Simulation summary

Si dangling bond (backed by two N and one O) with added O near the interface of Si2N2O on Si(001), 3.4 Å deep in a-Si2N2O, measured from interface 2 by HISS (remark: one site in one model; the site was built around H, so may be tight; a lower structure may be missing; the passivant also bonds to other atoms; not checked against measurements) -> reaction energy ΔE for passivation with a reservoir of O2 molecules (Fermi level in the middle of the silicon band gap, negative when exothermic) -3.13 eV, energy of passivation by H2O with release of H2 (exothermic if negative), Fermi level at mid-gap of silicon -0.37 eV
amorphous phase of In-Ga-Zn-O with 3:1:2 cation stoichiometry, O atom (bonded to 1 In, 1 Ga and 1 Zn; to 3 In and 1 Zn without the defect; 3.02 Å from the defect) at an O vacancy holding one H (charge -1; as H on metal; the missing O was bonded to 1 In and 3 Zn; nearest metals Zn at 1.7 Å, Zn at 1.9 Å, In at 2.0 Å, Zn at 2.1 Å and Zn at 3.3 Å) by LAK on r2SCAN geometries (remark: such values missed their lab check; a learned potential made the glass; it may ionize in a larger cell; metals trap two of the electrons, and in HSE06 such forms are almost never as stable as charge +1) -> ¹⁷O NMR quadrupolar coupling parameter C_Q 3.58 MHz
Zn2SnO4 (P4122) with 3.12% of the Zn atoms replaced by Sb (7.7×10²⁰ cm⁻³), neutral dopants periodically arranged on sites of symmetry 2 with 4-fold oxygen coordination, undoped lattice constants from r2SCAN, SOC omitted by TASK on r2SCAN geometries (remark: not checked against measurements) -> centroid of the Sb p resonance in the conduction band relative to E_VBM 5.34 eV, bottom of the Sb p level in the conduction band (above the valence band edge) 4.87 eV, maximum energy of the Sb p level in the conduction band, relative to the valence band maximum 5.76 eV, percentage filling of the Sb-p level within the conduction band 0.0 %, share on Sb of the Sb p level in the conduction band 31 %
wurtzite BeO (P6_3mc), Li_{Be}–V_{Be} center, ground-state structure at each charge state q by DFT-r2SCAN (remark: not checked against measurements) -> acceptor ionization energy (0/1−) 0.99 eV, linear pressure coefficient of ε(0/-1) − E_VBM 3 meV/GPa, pressure coefficient of the depth of the (0/-1) charge transition level below the conduction band edge 47 meV/GPa
(CH3)2NNH2* → CH3N(CH2)NH2* + H* step on an Ir(111) slab with 2.5 Me-amd per nm² already adsorbed, 1.61 nm² cell, Me-amd: N,N'-dimethylacetamidinate by optB88-vdW//rev-vdW-DF2 (remark: the same calculation in rev-vdW-DF2 missed its lab check on clean surfaces' barriers; the clean surface's cell may differ in width) -> transition-state destabilisation relative to the clean surface, both energies referenced to the gas (positive = less stable) 0.76 eV
a-HfO2 on a-InGaZn4O7, O atom (bonded to 1 Ga at 1.96 Å and 3 Zn at 1.98 to 2.15 Å; 2.4 Å from the defect's centre; 4.3 Å into the amorphous InGaZn4O7 from the interface) at an O vacancy (charge 0; 2.0 Å into the amorphous InGaZn4O7 from the interface) in a stack by HSE06 ΔSCF (remark: atoms' shifts narrowly missed their lab check; one small model of the interface; includes a wider rearrangement of the stack; atoms move off their sites) -> O 1s binding energy shift relative to the average inside the defect-free amorphous InGaZn4O7 0.54 eV
perovskite SrZrO3 with 1 Sc and 1 Ta both substituting for Zr per 8 formula units, most stable configuration found, fully relaxed, P-1 symmetry, pseudocubic a ≤ b ≤ c by r2SCAN+rVV10 (remark: this method missed its lab check) -> a-axis soft-mode frequency 227 cm^-1, soft phonon frequency for polarization along b 142 cm^-1, soft-mode frequency along the c axis 160 cm^-1, soft-mode fraction of the ionic dielectric constant along a 0.18, b-axis soft-mode contribution normalized to the b-axis ionic dielectric constant 0.12, fraction of the c-axis ionic permittivity due to the soft mode 0.17
monoclinic ZrO2 (P2_1/c), Ru_{Zr}, charge -1, spin 1/2, about C1 symmetry, nucleus: O with 1 Ru at 1.99 Å and 2 Zr at 2.02 to 2.14 Å, 1.99 Å from the atom with the most spin by r2SCAN on HSE06 geometries -> quadrupolar coupling constant χ of oxygen-17 -3.23 MHz, atomic spin population (Voronoi partitioning) 0.038 electrons
Mo(NH2)(PF3)2* → Mo(NH2)(PF3)* + PF3* on the Mo/N-terminated β-Mo2N(001) surface by RPBE//rev-vdW-DF2 (remark: an earlier saddle may be higher; only an estimate, as no saddle converged; the top lies below the separated reactants or products) -> reaction barrier measured from the adsorbed reactant -0.02 eV
O* + NH3* → OH* + NH2* on Al-terminated NiAl(100) by optB88-vdW//rev-vdW-DF2 (remark: not checked against measurements) -> ΔrE for separately adsorbed species -0.52 eV
hydroxylated m-HfO2(001) with 7.6 bridging OH/nm², band of the antisymmetric Hf-O stretch of O bonded to two Hf and Mo (mixed with the skeletal bend at Mo bonded to Cl and five O; skeletal bend at Hf bonded to seven O; one mode per cell) at the reacting site after the step O-H* + MoO2Cl2 → O-MoO2Cl* + HCl, A_cell = 1.1 nm² by rev-vdW-DF2 (remark: the product may have lower forms) -> bond length averaged over the stretching bonds 2.050 angstrom
osmium silicide (OsSi) (Pm-3m), freestanding [110]-oriented nanowire, 0.56 nm in diameter,, 8-atom Os4Si4 repeat unit by RPBE on rescaled r2SCAN geometries -> density of states at the Fermi level 0.627 states/(eV atom)